Relaxed structures from a DFT study of P substituting for Sc at the coincidence interface of Al3Sc(111) with Ta-terminated WC-type TaN(0001)

They can include metastable forms and reference structures, such as a clean host or a free molecule. Learned potentials proposed many of the starting structures, and made any amorphous part.

A periodic cell (Al54N36PSc17Ta48), relaxed in r2SCAN with the first 36 atoms held:
156
Lattice="8.6688 5.0049 0 -8.6688 5.0049 0 -2.8896 1.6683 25.4146" pbc="T T T"
N -4.333 2.505 21.137
N -1.443 2.498 21.141
N -8.674 5.012 21.141
N -5.771 5.012 21.141
N -2.895 5.012 21.141
N 0.008 5.012 21.141
N 2.885 5.012 21.141
N -7.223 7.51 21.137
N -4.333 7.503 21.141
N -1.443 7.51 21.137
N 1.446 7.503 21.141
N -2.881 10.017 21.141
Ta -5.78 3.341 22.597
Ta -2.886 3.341 22.597
Ta -0.001 3.341 22.597
Ta -10.112 5.842 22.645
Ta -7.223 5.839 22.597
Ta -4.333 5.842 22.645
Ta -1.443 5.839 22.597
Ta 1.446 5.842 22.645
Ta 4.336 5.839 22.597
Ta -5.775 8.346 22.597
Ta -2.89 8.346 22.597
Ta 0.004 8.346 22.597
Al -1.443 2.571 24.921
Al -8.611 4.975 24.921
Al -5.834 4.975 24.921
Al -2.831 4.975 24.921
Al -0.055 4.975 24.921
Al 2.948 4.975 24.921
Al -4.333 7.576 24.921
Al 1.446 7.576 24.921
Al -2.945 9.98 24.921
Sc -4.333 2.505 25.113
Sc -7.223 7.51 25.113
Sc -1.443 7.51 25.113
Al -2.907 1.681 1.986
Al 0.02 1.682 1.993
Al 1.446 4.149 1.993
Sc -7.223 4.172 1.959
Al -4.334 4.15 1.986
Sc -1.444 4.173 1.959
Sc 4.336 4.173 1.959
Al -5.797 6.687 1.992
Al -2.871 6.686 1.988
Al -0.017 6.686 1.986
Al 2.909 6.686 1.987
Al -1.444 9.155 1.987
Sc -4.333 2.504 4.335
Sc -1.443 7.509 4.335
Al -1.443 2.512 4.362
Sc 1.446 2.504 4.357
Al -8.66 5.005 4.364
Al -5.784 5.005 4.364
Al -2.885 5.006 4.357
Al -0.004 5.003 4.364
Al 2.898 5.003 4.364
Al 5.778 5.006 4.357
Al -4.333 7.516 4.363
Al 1.446 7.513 4.356
Sc -1.437 0.841 6.724
Al -5.778 3.341 6.715
Al -2.886 3.34 6.715
Al 0.001 3.339 6.748
Al 2.892 3.339 6.748
Al -7.222 5.842 6.747
Sc -4.337 5.846 6.725
Al -1.442 5.841 6.715
Sc 1.447 5.836 6.724
Al 4.337 5.842 6.714
Al -2.888 8.344 6.715
Al 0.003 8.346 6.715
Al -2.86 1.676 9.068
Al -4.348 4.198 9.07
Sc -1.477 4.197 9.091
Sc 4.373 4.196 9.09
Al -2.913 6.682 9.067
Al 0.013 6.652 9.067
Al 2.883 6.653 9.066
Sc 1.448 9.14 9.091
Al -1.425 9.203 9.07
Al 0.045 1.697 9.199
Al 1.447 4.126 9.201
Al -5.82 6.702 9.202
Sc -4.331 2.507 11.354
Sc -1.442 7.512 11.354
Al -1.386 2.531 11.548
Al 0.01 4.949 11.549
Al 2.884 4.949 11.549
Al -8.617 5.046 11.548
Al -5.825 5.045 11.547
Al -4.388 7.535 11.549
Al -2.849 4.987 11.58
Al 5.744 4.988 11.579
Al 1.448 7.555 11.58
P 1.448 2.509 11.989
Ta -4.313 5.831 13.842
Ta 1.447 5.866 13.842
Ta -1.462 10.837 13.842
Ta -2.872 3.326 13.896
Ta -0.003 3.344 13.921
Ta -5.771 3.361 13.896
Ta -7.222 5.838 13.921
Ta -1.422 5.838 13.896
Ta 4.317 5.838 13.896
Ta -5.772 8.349 13.921
Ta -2.903 8.331 13.896
Ta -0.003 8.366 13.896
N -2.885 5.007 15.347
N 1.447 7.514 15.347
N -2.89 10.013 15.348
N -4.333 2.506 15.357
N -1.444 2.498 15.363
N -8.675 5.013 15.363
N -5.769 5.013 15.363
N 0.009 5.014 15.363
N 2.884 5.014 15.363
N -7.222 7.511 15.375
N -4.331 7.502 15.363
N -1.443 7.511 15.357
Ta -5.777 3.34 16.796
Ta -2.889 3.34 16.796
Ta 0.001 3.341 16.805
Ta -10.114 5.842 16.791
Ta -7.222 5.842 16.805
Ta -4.331 5.842 16.791
Ta -1.443 5.844 16.796
Ta 1.447 5.845 16.791
Ta 4.336 5.844 16.796
Ta -5.777 8.346 16.805
Ta -2.887 8.345 16.796
Ta 0.001 8.345 16.795
N -4.333 2.506 18.249
N -2.89 5.01 18.248
N -1.443 7.511 18.249
N 1.447 7.509 18.248
N -2.886 10.015 18.248
N -1.444 2.503 18.25
N -8.67 5.009 18.25
N -5.774 5.009 18.251
N 0.004 5.011 18.251
N 2.89 5.011 18.251
N -7.222 7.511 18.253
N -4.332 7.508 18.251
Ta -5.778 3.34 19.7
Ta -2.888 3.34 19.7
Ta 0.001 3.34 19.703
Ta -10.112 5.842 19.706
Ta -7.222 5.842 19.702
Ta -4.332 5.842 19.706
Ta -1.443 5.843 19.7
Ta 1.447 5.843 19.706
Ta 4.336 5.843 19.7
Ta -5.777 8.345 19.703
Ta -2.888 8.345 19.7
Ta 0.002 8.345 19.7

A periodic cell (Al54N36PSc17Ta48), relaxed in r2SCAN with the first 36 atoms held:
156
Lattice="8.6688 5.0049 0 -8.6688 5.0049 0 -2.8896 1.6683 25.4146" pbc="T T T"
N -4.333 2.505 21.137
N -1.443 2.498 21.141
N -8.674 5.012 21.141
N -5.771 5.012 21.141
N -2.895 5.012 21.141
N 0.008 5.012 21.141
N 2.885 5.012 21.141
N -7.223 7.51 21.137
N -4.333 7.503 21.141
N -1.443 7.51 21.137
N 1.446 7.503 21.141
N -2.881 10.017 21.141
Ta -5.78 3.341 22.597
Ta -2.886 3.341 22.597
Ta -0.001 3.341 22.597
Ta -10.112 5.842 22.645
Ta -7.223 5.839 22.597
Ta -4.333 5.842 22.645
Ta -1.443 5.839 22.597
Ta 1.446 5.842 22.645
Ta 4.336 5.839 22.597
Ta -5.775 8.346 22.597
Ta -2.89 8.346 22.597
Ta 0.004 8.346 22.597
Al -1.443 2.571 24.921
Al -8.611 4.975 24.921
Al -5.834 4.975 24.921
Al -2.831 4.975 24.921
Al -0.055 4.975 24.921
Al 2.948 4.975 24.921
Al -4.333 7.576 24.921
Al 1.446 7.576 24.921
Al -2.945 9.98 24.921
Sc -4.333 2.505 25.113
Sc -7.223 7.51 25.113
Sc -1.443 7.51 25.113
Sc -7.216 4.172 1.949
Sc 4.34 4.169 1.95
Al -2.902 1.68 1.981
Al 0.026 1.68 1.974
Al -4.326 4.149 1.983
Al 1.451 4.148 1.975
Sc -1.439 4.171 1.959
Al -5.791 6.685 1.972
Al -2.864 6.683 1.982
Al -0.012 6.686 1.981
Al 2.918 6.687 1.975
Al -1.438 9.15 1.976
Al -1.434 2.506 4.347
Sc 1.462 2.498 4.304
Al -8.65 5.005 4.339
Al -5.765 4.998 4.346
Al 0.006 5 4.35
Al 2.904 4.996 4.341
Al 5.778 4.997 4.343
Al -4.316 7.507 4.344
Sc -1.43 7.51 4.327
Al 1.455 7.519 4.341
Sc 4.342 7.501 4.328
Al -2.871 5 4.363
Al -5.748 3.346 6.718
Al 2.895 3.331 6.689
Al -0.026 3.355 6.707
Al -7.21 5.846 6.685
Sc -4.331 5.844 6.705
Al 4.348 5.832 6.716
Sc 7.221 5.812 6.678
Sc 1.473 5.865 6.679
Al -2.878 8.32 6.718
Al 0.021 8.342 6.716
Al -2.835 3.35 6.759
Al -1.423 5.796 6.76
Al 0.005 1.569 8.97
Al 1.526 4.232 8.98
Al -2.857 1.728 9.052
Sc -7.196 4.178 9.101
Al -4.238 4.195 9.078
Sc 4.345 4.158 9.102
Al -2.855 6.588 9.076
Al -0.026 6.628 9.053
Al -5.737 6.656 9.062
Al 2.87 6.666 9.073
Al -1.442 9.207 9.073
P -0.697 3.725 9.746
Sc 1.409 2.526 11.313
Sc 4.284 7.503 11.357
Sc -1.462 7.559 11.357
Al -1.54 2.507 11.645
Al -8.627 4.988 11.582
Al -5.807 5.014 11.588
Al -2.905 5.018 11.555
Al 2.926 4.985 11.58
Al 5.741 5.005 11.565
Al -0.048 5.091 11.636
Al -4.353 7.536 11.588
Al 1.429 7.548 11.563
Ta 1.457 5.848 13.835
Ta -4.351 5.854 13.848
Ta -1.442 10.836 13.836
Ta -5.782 3.35 13.915
Ta 0.002 3.342 13.929
Ta -2.89 3.354 13.9
Ta -7.23 5.85 13.917
Ta -1.455 5.839 13.898
Ta 4.34 5.849 13.914
Ta -2.898 8.345 13.916
Ta -0.002 8.338 13.913
Ta -5.786 8.35 13.917
N -4.335 2.512 15.373
N -1.448 2.502 15.36
N -8.674 5.009 15.362
N -5.781 5.013 15.366
N -2.898 5.015 15.362
N 0.002 5.016 15.36
N 2.887 5.015 15.362
N -7.223 7.512 15.382
N -4.338 7.512 15.366
N -1.449 7.51 15.373
N 1.445 7.507 15.362
N -2.885 10.017 15.362
Ta -5.779 3.341 16.802
Ta -2.89 3.342 16.8
Ta -0.001 3.342 16.802
Ta -10.114 5.844 16.794
Ta -7.225 5.844 16.804
Ta -4.335 5.844 16.796
Ta -1.445 5.844 16.8
Ta 1.445 5.844 16.794
Ta 4.335 5.846 16.801
Ta -5.78 8.348 16.804
Ta -2.889 8.346 16.802
Ta -0.001 8.345 16.801
N -4.334 2.507 18.253
N -1.445 2.504 18.252
N -8.672 5.01 18.252
N -5.777 5.011 18.253
N -2.892 5.011 18.252
N 0.002 5.011 18.252
N 2.888 5.012 18.253
N -7.224 7.512 18.255
N -4.334 7.51 18.253
N -1.445 7.511 18.253
N 1.445 7.509 18.252
N -2.886 10.016 18.252
Ta -5.778 3.34 19.703
Ta -2.889 3.341 19.702
Ta 0.001 3.34 19.703
Ta -10.113 5.843 19.707
Ta -7.223 5.843 19.703
Ta -4.334 5.843 19.708
Ta -1.444 5.843 19.702
Ta 1.446 5.843 19.707
Ta 4.336 5.843 19.702
Ta -5.778 8.346 19.703
Ta -2.889 8.345 19.703
Ta 0.001 8.345 19.702

A slab (Al54N36PSc17Ta48), relaxed in r2SCAN with the first 36 atoms held:
156
Lattice="8.6688 5.0049 0 -8.6688 5.0049 0 0 0 36.1" pbc="T T F"
N -0.005 0.007 13.74
N -4.333 2.506 13.737
N -1.443 2.498 13.74
N 1.446 2.506 13.737
N -5.771 5.012 13.74
N -2.895 5.012 13.74
N 0.008 5.012 13.74
N 2.885 5.012 13.74
N 5.788 5.012 13.74
N -4.333 7.503 13.74
N -1.443 7.511 13.737
N 1.446 7.503 13.74
Ta -1.443 0.837 15.244
Ta 1.446 0.835 15.197
Ta -5.78 3.341 15.197
Ta -2.886 3.341 15.197
Ta -0.001 3.341 15.197
Ta 2.894 3.341 15.197
Ta 5.779 3.341 15.197
Ta -4.333 5.842 15.244
Ta -1.443 5.84 15.197
Ta 1.447 5.842 15.244
Ta 4.336 5.84 15.197
Ta 0.004 8.346 15.197
Al -1.443 2.571 17.52
Al 4.336 2.571 17.52
Al -8.611 4.976 17.52
Al -5.834 4.976 17.52
Al -2.831 4.976 17.52
Al -0.055 4.976 17.52
Al 2.948 4.976 17.52
Al 5.724 4.976 17.52
Al 1.446 7.576 17.52
Sc -4.333 2.506 17.713
Sc 1.446 2.506 17.713
Sc -1.443 7.511 17.713
P 1.447 2.504 4.665
Ta -1.432 0.844 6.502
Ta -2.907 3.36 6.504
Ta -0.036 3.361 6.477
Ta 2.928 3.362 6.477
Ta 5.8 3.36 6.504
Ta -7.223 5.8 6.477
Ta -4.344 5.85 6.502
Ta -1.47 5.85 6.504
Ta 1.446 5.83 6.502
Ta 4.362 5.85 6.505
Ta 0.009 8.318 6.505
Ta 2.883 8.318 6.505
N 1.446 2.506 7.934
N -4.333 2.506 7.98
N -1.453 2.508 7.979
N 4.345 2.508 7.979
N -5.774 5 7.979
N -2.902 5.016 7.973
N -0.005 5.016 7.979
N 2.897 5.016 7.979
N 5.794 5.017 7.973
N -1.443 7.511 7.98
N 1.446 7.495 7.973
N -0.002 10.005 7.979
Ta -1.44 0.84 9.398
Ta 1.446 0.837 9.387
Ta -5.779 3.338 9.4
Ta -2.89 3.342 9.4
Ta 0.001 3.341 9.387
Ta 2.892 3.341 9.387
Ta 5.782 3.342 9.4
Ta -4.337 5.845 9.398
Ta -1.446 5.843 9.4
Ta 1.446 5.838 9.398
Ta 4.338 5.843 9.4
Ta 0.002 8.343 9.4
N 1.446 2.506 10.845
N 0.002 0.004 10.852
N -4.333 2.506 10.852
N -1.443 2.506 10.851
N 4.335 2.506 10.852
N -5.778 5.009 10.852
N -2.891 5.01 10.855
N 0.002 5.008 10.852
N 2.891 5.008 10.852
N 5.784 5.01 10.855
N -1.443 7.511 10.852
N 1.446 7.507 10.855
Ta -1.443 0.838 12.308
Ta 1.446 0.838 12.299
Ta -5.778 3.34 12.303
Ta -2.888 3.34 12.302
Ta 0.002 3.34 12.299
Ta 2.89 3.34 12.299
Ta 5.781 3.34 12.303
Ta -4.334 5.843 12.308
Ta -1.444 5.842 12.302
Ta 1.446 5.842 12.308
Ta 4.336 5.842 12.302
Ta 0.002 8.345 12.303
Sc -1.444 0.837 19.963
Al -5.795 3.351 20.003
Al -2.87 3.352 20.004
Al -0.017 3.351 20.005
Al 2.91 3.352 20.002
Al 5.763 3.351 20.003
Al -7.223 5.819 20.001
Sc -4.332 5.843 19.962
Al -1.444 5.819 20.003
Sc 1.446 5.842 19.962
Al 4.336 5.818 20
Al 0.019 8.357 20.002
Al -2.888 1.673 22.371
Al -0.004 1.672 22.372
Al 2.892 1.672 22.369
Sc -7.224 4.176 22.351
Al -4.334 4.18 22.37
Sc -1.445 4.175 22.357
Al 1.444 4.18 22.371
Sc 4.334 4.176 22.352
Al 7.224 4.18 22.368
Al -2.891 6.676 22.371
Al 0.001 6.677 22.371
Al 2.886 6.678 22.369
Al 0.002 0.012 24.721
Al -1.447 2.513 24.736
Sc 1.438 2.514 24.749
Al 4.338 2.509 24.723
Al -5.777 5.008 24.72
Al -2.888 5.011 24.736
Al -0.003 5.01 24.736
Al 2.885 5.007 24.723
Al 5.775 5.016 24.722
Al 1.438 7.515 24.722
Sc -4.331 2.514 24.751
Sc -1.447 7.508 24.753
Sc 7.22 5.836 27.049
Sc -4.35 5.856 27.049
Sc 1.451 5.857 27.049
Al 1.436 0.877 27.119
Al -5.756 3.338 27.122
Al 2.856 3.336 27.124
Al 4.335 5.881 27.121
Al -2.873 8.334 27.123
Al -0.026 8.332 27.122
Al -2.868 3.361 27.242
Al -0.029 3.361 27.237
Al -1.448 5.821 27.242
Sc -7.231 4.188 29.411
Sc 4.327 4.187 29.414
Al 0.082 1.69 29.475
Al -4.382 4.109 29.477
Al 1.478 4.109 29.478
Al 5.683 6.689 29.479
Al -2.853 6.762 29.482
Al -0.048 6.763 29.479
Al 2.894 1.678 29.584
Al 7.218 4.199 29.584
Al 2.871 6.684 29.586

A slab (Al54N36PSc17Ta48), relaxed in r2SCAN with the first 36 atoms held:
156
Lattice="8.6688 5.0049 0 -8.6688 5.0049 0 0 0 36.1" pbc="T T F"
N -0.005 0.007 13.74
N -4.333 2.506 13.737
N -1.443 2.498 13.74
N 1.446 2.506 13.737
N -5.771 5.012 13.74
N -2.895 5.012 13.74
N 0.008 5.012 13.74
N 2.885 5.012 13.74
N 5.788 5.012 13.74
N -4.333 7.503 13.74
N -1.443 7.511 13.737
N 1.446 7.503 13.74
Ta -1.443 0.837 15.244
Ta 1.446 0.835 15.197
Ta -5.78 3.341 15.197
Ta -2.886 3.341 15.197
Ta -0.001 3.341 15.197
Ta 2.894 3.341 15.197
Ta 5.779 3.341 15.197
Ta -4.333 5.842 15.244
Ta -1.443 5.84 15.197
Ta 1.447 5.842 15.244
Ta 4.336 5.84 15.197
Ta 0.004 8.346 15.197
Al -1.443 2.571 17.52
Al 4.336 2.571 17.52
Al -8.611 4.976 17.52
Al -5.834 4.976 17.52
Al -2.831 4.976 17.52
Al -0.055 4.976 17.52
Al 2.948 4.976 17.52
Al 5.724 4.976 17.52
Al 1.446 7.576 17.52
Sc -4.333 2.506 17.713
Sc 1.446 2.506 17.713
Sc -1.443 7.511 17.713
Ta -1.444 0.838 6.499
Ta 1.446 0.838 6.499
Ta -5.778 3.34 6.499
Ta -2.888 3.34 6.499
Ta 0.001 3.34 6.499
Ta 2.891 3.34 6.499
Ta 5.78 3.34 6.499
Ta -4.333 5.843 6.499
Ta -1.444 5.843 6.499
Ta 1.446 5.843 6.499
Ta 4.336 5.843 6.499
Ta 0.001 8.345 6.499
N 0.001 0.004 7.973
N -4.333 2.506 7.973
N -1.443 2.506 7.973
N 1.446 2.506 7.973
N 4.336 2.506 7.973
N -5.778 5.009 7.973
N -2.888 5.009 7.973
N 0.001 5.009 7.973
N 2.891 5.009 7.973
N 5.781 5.009 7.973
N -1.443 7.511 7.973
N 1.446 7.511 7.973
Ta -1.443 0.838 9.397
Ta 1.446 0.838 9.396
Ta -5.778 3.34 9.396
Ta -2.888 3.34 9.396
Ta 0.001 3.34 9.396
Ta 2.891 3.34 9.396
Ta 5.781 3.34 9.396
Ta -4.333 5.843 9.397
Ta -1.443 5.843 9.396
Ta 1.446 5.843 9.397
Ta 4.336 5.843 9.396
Ta 0.001 8.345 9.396
N 0 0.004 10.852
N -4.333 2.506 10.851
N -1.443 2.505 10.851
N 1.446 2.506 10.851
N 4.336 2.505 10.852
N -5.777 5.009 10.852
N -2.889 5.009 10.852
N 0.002 5.009 10.851
N 2.89 5.009 10.852
N 5.782 5.009 10.852
N -1.443 7.511 10.851
N 1.446 7.51 10.852
Ta -1.443 0.838 12.307
Ta 1.446 0.838 12.302
Ta -5.778 3.34 12.302
Ta -2.888 3.34 12.302
Ta 0.001 3.34 12.302
Ta 2.891 3.34 12.302
Ta 5.781 3.34 12.302
Ta -4.333 5.843 12.307
Ta -1.444 5.843 12.302
Ta 1.446 5.843 12.307
Ta 4.336 5.843 12.302
Ta 0.001 8.345 12.302
Sc -1.445 0.838 19.966
Al -5.795 3.349 20.005
Al 2.906 3.35 20.001
Al -2.871 3.351 20.009
Al -0.017 3.35 20.007
Al 5.763 3.352 19.999
Al -7.224 5.819 20
Sc -4.335 5.842 19.96
Al -1.444 5.818 20.003
Sc 1.448 5.843 19.961
Al 4.335 5.821 20.002
Al 0.021 8.357 20
Sc 4.337 4.175 22.349
Al -2.888 1.672 22.383
Al -0.005 1.671 22.375
Sc -7.227 4.175 22.354
Al -4.335 4.174 22.373
Sc -1.443 4.173 22.369
Al 1.446 4.176 22.366
Al 7.222 4.19 22.37
Al -5.778 6.673 22.361
Al -2.894 6.672 22.361
Al 0.006 6.674 22.366
Al 2.89 6.675 22.369
Al -0.017 0.019 24.741
Sc 1.446 2.499 24.734
Al 4.335 2.504 24.706
Al -5.785 4.991 24.722
Al -2.896 5.02 24.722
Al -0.002 5.011 24.729
Al 2.885 5.002 24.718
Al 5.785 5.016 24.74
Sc -1.446 7.517 24.715
Al 1.44 7.513 24.721
Al -1.442 2.513 24.775
Sc 4.34 7.502 24.77
Sc 1.445 5.844 27.043
Sc -4.382 5.855 27.039
Al 1.409 0.86 27.125
Al 2.852 3.323 27.078
Al -1.457 5.846 27.148
Al 4.315 5.846 27.149
Sc 7.191 5.847 27.131
Al -2.87 8.315 27.099
Al -0.035 8.333 27.105
Al 2.911 8.322 27.126
Al -2.875 3.422 27.162
Al -0.004 3.373 27.202
P -1.777 3.168 29.405
Al 1.492 4.106 29.419
Sc 4.3 4.06 29.393
Al -2.849 6.638 29.421
Al -0.054 6.699 29.426
Sc 1.437 9.142 29.421
Al -4.343 4.144 29.472
Al 0.106 1.595 29.559
Al -5.817 6.636 29.589
Al 2.852 6.61 29.595
Al -1.466 9.066 29.615
Al 5.574 6.329 29.77

A slab (Al54N36PSc17Ta48), relaxed in r2SCAN with the first 36 atoms held:
156
Lattice="8.6688 5.0049 0 -8.6688 5.0049 0 0 0 36.1" pbc="T T F"
N -0.005 0.007 13.74
N -4.333 2.506 13.737
N -1.443 2.498 13.74
N 1.446 2.506 13.737
N -5.771 5.012 13.74
N -2.895 5.012 13.74
N 0.008 5.012 13.74
N 2.885 5.012 13.74
N 5.788 5.012 13.74
N -4.333 7.503 13.74
N -1.443 7.511 13.737
N 1.446 7.503 13.74
Ta -1.443 0.837 15.244
Ta 1.446 0.835 15.197
Ta -5.78 3.341 15.197
Ta -2.886 3.341 15.197
Ta -0.001 3.341 15.197
Ta 2.894 3.341 15.197
Ta 5.779 3.341 15.197
Ta -4.333 5.842 15.244
Ta -1.443 5.84 15.197
Ta 1.447 5.842 15.244
Ta 4.336 5.84 15.197
Ta 0.004 8.346 15.197
Al -1.443 2.571 17.52
Al 4.336 2.571 17.52
Al -8.611 4.976 17.52
Al -5.834 4.976 17.52
Al -2.831 4.976 17.52
Al -0.055 4.976 17.52
Al 2.948 4.976 17.52
Al 5.724 4.976 17.52
Al 1.446 7.576 17.52
Sc -4.333 2.506 17.713
Sc 1.446 2.506 17.713
Sc -1.443 7.511 17.713
Ta -1.444 0.838 6.499
Ta 1.446 0.838 6.499
Ta -5.778 3.34 6.499
Ta -2.888 3.34 6.499
Ta 0.001 3.34 6.499
Ta 2.891 3.34 6.499
Ta 5.78 3.34 6.499
Ta -4.333 5.843 6.499
Ta -1.444 5.843 6.499
Ta 1.446 5.843 6.499
Ta 4.336 5.843 6.499
Ta 0.001 8.345 6.499
N 0.001 0.004 7.973
N -4.333 2.506 7.973
N -1.443 2.506 7.973
N 1.446 2.506 7.973
N 4.336 2.506 7.973
N -5.778 5.009 7.973
N -2.888 5.009 7.973
N 0.001 5.009 7.973
N 2.891 5.009 7.973
N 5.781 5.009 7.973
N -1.444 7.511 7.973
N 1.446 7.511 7.973
Ta -1.443 0.838 9.396
Ta 1.446 0.838 9.396
Ta -5.778 3.34 9.396
Ta -2.888 3.34 9.396
Ta 0.001 3.34 9.396
Ta 2.891 3.34 9.396
Ta 5.781 3.34 9.396
Ta -4.333 5.843 9.396
Ta -1.444 5.843 9.396
Ta 1.446 5.843 9.396
Ta 4.336 5.843 9.396
Ta 0.001 8.345 9.396
N 0 0.004 10.851
N -4.333 2.506 10.851
N -1.443 2.505 10.851
N 1.446 2.506 10.851
N 4.336 2.505 10.851
N -5.777 5.009 10.851
N -2.889 5.009 10.851
N 0.002 5.009 10.851
N 2.89 5.009 10.852
N 5.782 5.009 10.852
N -1.443 7.511 10.851
N 1.446 7.51 10.851
Ta -1.443 0.838 12.307
Ta 1.446 0.838 12.301
Ta -5.778 3.34 12.302
Ta -2.888 3.34 12.302
Ta 0.002 3.34 12.302
Ta 2.891 3.34 12.302
Ta 5.781 3.34 12.302
Ta -4.333 5.843 12.307
Ta -1.444 5.843 12.302
Ta 1.446 5.843 12.307
Ta 4.336 5.843 12.302
Ta 0.001 8.345 12.301
Sc -1.443 0.836 19.964
Al -0.018 3.349 20.001
Al 2.909 3.349 19.998
Al 5.764 3.347 20
Al -5.796 3.351 20.004
Al -2.87 3.351 20.004
Al -7.222 5.817 20.001
Sc -4.333 5.84 19.974
Al -1.445 5.817 20.001
Sc 1.446 5.841 19.963
Al 4.336 5.817 19.992
Al 0.02 8.355 20
Sc 4.335 4.18 22.33
Al -2.887 1.677 22.366
Al -0.008 1.665 22.369
Al 2.893 1.671 22.377
Sc -7.23 4.175 22.355
Al -4.335 4.185 22.39
Sc -1.439 4.173 22.354
Al 1.45 4.18 22.368
Al 7.218 4.178 22.368
Al -2.894 6.676 22.376
Al 0.004 6.671 22.369
Al 2.884 6.682 22.366
Al -1.462 2.51 24.746
Sc 1.411 2.503 24.721
Al 2.896 4.999 24.719
Al 5.769 5 24.721
Al -4.337 7.456 24.746
Sc -1.419 7.507 24.723
Al 1.455 7.516 24.746
Sc 4.33 7.499 24.733
Al 0.004 0.002 24.753
Al -5.749 5.038 24.8
Al -2.924 5.037 24.799
Al -0.011 5.007 24.752
Al 2.817 3.365 27.03
Al -2.832 8.36 27.034
Al -5.744 3.393 27.136
Al -2.936 3.393 27.137
Al -7.136 5.849 27.147
Al -1.535 5.845 27.147
Sc 1.455 5.837 27.088
Sc 7.204 5.834 27.09
Al 4.33 5.899 27.117
Al 0.034 3.297 27.157
Al -0.044 8.299 27.158
P -4.357 6.716 27.909
Sc 4.326 4.133 29.354
Sc -1.427 4.15 29.456
Sc 1.412 9.155 29.454
Al -2.933 1.707 29.55
Al 0.003 1.658 29.588
Al 1.436 4.125 29.592
Al -4.341 4.239 29.552
Al -0.014 6.66 29.586
Al 2.916 6.711 29.555
Al -1.449 9.124 29.588
Al 2.817 1.669 29.918
Al -2.833 6.672 29.899

A slab (Al54N36PSc17Ta48), relaxed in r2SCAN with the first 36 atoms held:
156
Lattice="8.6688 5.0049 0 -8.6688 5.0049 0 0 0 36.1" pbc="T T F"
N -0.005 0.007 13.74
N -4.333 2.506 13.737
N -1.443 2.498 13.74
N 1.446 2.506 13.737
N -5.771 5.012 13.74
N -2.895 5.012 13.74
N 0.008 5.012 13.74
N 2.885 5.012 13.74
N 5.788 5.012 13.74
N -4.333 7.503 13.74
N -1.443 7.511 13.737
N 1.446 7.503 13.74
Ta -1.443 0.837 15.244
Ta 1.446 0.835 15.197
Ta -5.78 3.341 15.197
Ta -2.886 3.341 15.197
Ta -0.001 3.341 15.197
Ta 2.894 3.341 15.197
Ta 5.779 3.341 15.197
Ta -4.333 5.842 15.244
Ta -1.443 5.84 15.197
Ta 1.447 5.842 15.244
Ta 4.336 5.84 15.197
Ta 0.004 8.346 15.197
Al -1.443 2.571 17.52
Al 4.336 2.571 17.52
Al -8.611 4.976 17.52
Al -5.834 4.976 17.52
Al -2.831 4.976 17.52
Al -0.055 4.976 17.52
Al 2.948 4.976 17.52
Al 5.724 4.976 17.52
Al 1.446 7.576 17.52
Sc -4.333 2.506 17.713
Sc 1.446 2.506 17.713
Sc -1.443 7.511 17.713
Ta -1.444 0.838 6.499
Ta 1.446 0.838 6.499
Ta -5.778 3.34 6.499
Ta -2.888 3.34 6.499
Ta 0.001 3.34 6.499
Ta 2.891 3.34 6.499
Ta 5.78 3.34 6.499
Ta -4.333 5.843 6.499
Ta -1.444 5.843 6.499
Ta 1.446 5.843 6.499
Ta 4.336 5.843 6.499
Ta 0.001 8.345 6.499
N 0.001 0.004 7.973
N -4.333 2.506 7.973
N -1.443 2.506 7.973
N 1.446 2.506 7.973
N 4.336 2.506 7.973
N -5.778 5.009 7.973
N -2.888 5.009 7.973
N 0.001 5.009 7.973
N 2.891 5.009 7.973
N 5.781 5.009 7.973
N -1.443 7.511 7.973
N 1.446 7.511 7.973
Ta -1.443 0.838 9.396
Ta 1.446 0.838 9.396
Ta -5.778 3.34 9.396
Ta -2.888 3.34 9.396
Ta 0.001 3.34 9.396
Ta 2.891 3.34 9.396
Ta 5.781 3.34 9.396
Ta -4.333 5.843 9.396
Ta -1.443 5.843 9.396
Ta 1.446 5.843 9.396
Ta 4.336 5.843 9.396
Ta 0.001 8.345 9.396
N 0 0.004 10.851
N -4.333 2.506 10.851
N -1.443 2.505 10.851
N 1.446 2.506 10.851
N 4.336 2.505 10.851
N -5.777 5.009 10.851
N -2.889 5.009 10.851
N 0.002 5.009 10.851
N 2.89 5.009 10.851
N 5.782 5.009 10.851
N -1.443 7.511 10.851
N 1.446 7.51 10.851
Ta -1.443 0.838 12.307
Ta 1.446 0.838 12.301
Ta -5.778 3.34 12.302
Ta -2.888 3.34 12.301
Ta 0.001 3.34 12.302
Ta 2.891 3.34 12.301
Ta 5.781 3.34 12.302
Ta -4.333 5.843 12.307
Ta -1.444 5.843 12.301
Ta 1.446 5.843 12.307
Ta 4.336 5.843 12.301
Ta 0.001 8.345 12.302
Sc -1.445 0.841 19.967
Al -5.795 3.349 20
Al -2.87 3.355 20.002
Al -0.015 3.352 19.997
Al 2.913 3.353 20
Al 5.766 3.351 20.008
Al -7.225 5.821 19.998
Sc -4.336 5.842 19.979
Al -1.443 5.823 20.006
Sc 1.448 5.84 19.968
Al 4.338 5.824 19.997
Al 0.013 8.353 20.003
Sc 1.437 9.176 22.332
Al -2.88 1.683 22.375
Al 0.001 1.665 22.371
Al -4.347 4.181 22.373
Sc -1.43 4.18 22.354
Al 1.457 4.182 22.373
Sc 4.344 4.188 22.353
Al 7.229 4.174 22.381
Al -5.782 6.666 22.374
Al -2.892 6.677 22.381
Al -0.002 6.684 22.382
Al 2.885 6.686 22.372
Sc 1.42 2.529 24.74
Al 4.264 2.527 24.692
Al -2.912 4.943 24.699
Al -8.646 5.008 24.726
Al 0.02 5.02 24.743
Al 5.797 5.027 24.742
Al 1.453 7.535 24.727
Sc 4.336 7.487 24.743
Al -1.437 2.527 24.754
Al -5.769 5.019 24.77
Al 2.911 5.011 24.753
Sc -1.453 7.513 24.794
P -3.503 6.335 26.593
Sc -1.39 0.869 27.069
Al -5.695 3.434 27.132
Al -7.103 5.88 27.131
Sc 1.492 5.883 27.07
Al 0.065 3.335 27.154
Al 2.908 3.3 27.165
Al -2.913 3.382 27.159
Al 5.847 3.507 27.221
Al -1.276 5.829 27.218
Al 4.36 5.915 27.155
Al 0.019 8.361 27.166
Al 2.918 1.7 29.527
Sc -7.2 4.197 29.459
Al -4.303 4.198 29.523
Sc -1.391 4.153 29.486
Sc 4.332 4.248 29.487
Al -2.878 6.695 29.506
Al -2.871 1.691 29.599
Al 0.074 1.697 29.584
Al 1.463 4.195 29.596
Al -0.005 6.703 29.603
Al 2.94 6.742 29.587
Al -1.433 9.181 29.601
